{"compound": "tetragonal Rb2PtI4", "space_group": "I4/mmm, tetragonal", "method": "r2SCAN+rVV10 shifted to the HSE06 gap", "long-wavelength index of refraction": 1.93, "high-frequency dielectric constant": 3.73, "n at 589 nm": 2.01, "static electronic birefringence": 0.284, "optical anisotropy Δn (589 nm)": 0.353, "direct absorption edge (α = 1 μm⁻¹) [eV]": 3.33}
{"compound": "rhombohedral Ac2SF4", "space_group": "R-3m, rhombohedral", "method": "r2SCAN shifted to the HSE06 gap", "long-wavelength index of refraction": 1.88, "high-frequency dielectric constant": 3.55, "n at 589 nm": 1.92, "static electronic birefringence": 0.017, "optical anisotropy Δn (589 nm)": 0.022, "Abbe coefficient": 36}
{"compound": "KEu(SO4)2", "space_group": "P-3m1", "method": "r2SCAN shifted to the HSE06 gap", "long-wavelength index of refraction": 1.62, "high-frequency dielectric constant": 2.61, "n at 589 nm": 1.69, "static electronic birefringence": 0.038, "optical anisotropy Δn (589 nm)": 0.029, "Abbe coefficient": 5.9}
{"compound": "rhombohedral Na2Ca(CO3)2", "space_group": "R-3, rhombohedral", "method": "r2SCAN shifted to the HSE06 gap", "long-wavelength index of refraction": 1.56, "high-frequency dielectric constant": 2.43, "n at 589 nm": 1.57, "static electronic birefringence": 0.142, "optical anisotropy Δn (589 nm)": 0.149, "Abbe coefficient": 65, "experiment": "Na2Ca(CO3)2 (nyerereite, Cmc21): refractive index = 1.534 (at 589 nm, greatest principal value)"}